First-principles data

[PET-OMat-S (machine-learned potential)] tetragonal Ba4NiZn [P4/mmm] (remark: without LO-TO splitting): ω_max(Γ) = 103 cm⁻¹
[HSE] rhombohedral MgGa4P4S [R3m] (remark: doubtful): m_e* = 0.35 m_0
[GGA-PBEsol] tetragonal SrCuZnGa2 [I-4m2]: DOS within ~0.2 eV of E_F = 0.448 states/eV per atom, direction-averaged Drude plasma frequency = 5.861 eV, basal-plane Drude plasma energy ħω_p = 5.655 eV, Drude plasma frequency for light polarized along c = 6.254 eV, (ρλ)_avg over directions = 11.22 10⁻¹⁶ Ω m², ρλ figure of merit for basal-plane transport = 11.06 10⁻¹⁶ Ω m²
[AM05] monoclinic AgP3O6 [P2/m]: m_e* = 1.76 m_0
[GGA-PBEsol] tetragonal CaRu2As2 [I4/mmm]: phonon resistivity ρ_ph perpendicular to c at room temperature = 25.54 μΩ cm, phonon-induced electrical resistivity in the c direction at room temperature = 13.92 μΩ cm, electron-phonon coupling constant λ = 0.249, electronic mean free path ℓ at room temperature = 10.27 nm
[r²SCAN] orthorhombic ordered InAs0.5Sb0.5 [Pmm2]: volume = 31.8 Å³/atom
[WC] ZB InP, uniaxial [110] strain of +2.4%: computed band gap E_g = 0.32 eV; vs experiment: unstrained InP (F-43m): band gap 1.35 eV (300 K)
[PBEsol+SOC] cubic HfRuCoZn [F-43m], at the lattice parameters of HfRuCoAl: DOS within ~0.2 eV of E_F = 1.014 states/eV per atom, maximum site-projected spin moment = 0.001 μB
[HSEsol+SOC] hexagonal La2AgCuSi2 [P-6m2]: computed band gap E_g = 0.00 eV
[GGA-PBEsol] Li2CdI4 [Cmmm]: static ε_r = 12.6
[PET-MAD-S 1.6+D3(BJ) (machine-learned potential)] monoclinic Cu2ZnSiS3Se [Cm]: heat of formation = -0.67 eV per atom
[r²SCAN] α-GeTe [R3m], (0001) plane strained biaxially by +1%: lattice strain perpendicular to the (0001) planes = -1.083 %
[PET-OMat-S+D3(BJ) (machine-learned potential)] trigonal GaPSiSe [P3m1]: lowest zone-centre optic mode frequency (negative when imaginary) = 71.37 cm⁻¹
[r²SCAN] trigonal Pd2Tl3 [P-3m1]: volume = 22.2 Å³/atom
[r²SCAN] tetragonal ordered AlAs0.8Sb0.2 [I-4], uniaxial [001] strain of -1.6%: strain energy per atom = 1.450 meV per atom, uniaxial stress (tension positive) = -1.180 GPa
[r²SCAN] rhombohedral ordered Cd0.75Hg0.25Se [R3m]: volume = 29.0 Å³/atom
[GGA-PBEsol] trigonal ZrFe5O3 [P31m], at the lattice parameters of ZrTi5O3: DOS within ~0.2 eV of E_F = 0.716 states/eV per atom, spin polarization P close to the Fermi level = -59.75 %, maximum site-projected spin moment = 2.866 μB
[DFT-LDA] hexagonal VMoSe4 [P-6m2]: magnetic moment per atom = 0.00 μB/atom
[r²SCAN] rhombohedral Zr2GeC [R3m], at the lattice parameters of Ti2GeC: nearest-neighbor distance averaged over all atoms = 2.298 Å, ⟨d⟩ from the Zr site to its 3 NNs = 2.175 Å
[RPA@r2SCAN] tetragonal Li5PSe [P4/mmm]: heat of formation = -1.03 eV per atom
[HISS+SOC] orthorhombic Al5PAsSb3 [Imm2], P = 1 GPa: computed direct gap E_g,dir = 1.554 eV
[HSE06+D3(BJ)] monoclinic Th3Te3H3IBr2 [Cm], at the lattice parameters of Th3Se3H3IBr2: computed direct gap E_g,dir = 2.704 eV
[GGA-PBEsol] tetragonal Mg2CdZnTe4 [P-4m2], (110) plane strained biaxially by +3%: lowest zone-centre optic mode frequency (negative when imaginary) = 33.40 cm⁻¹
[GGA-PBEsol] monoclinic Pb5Se7 [C2/m]: volume = 27.9 Å³/atom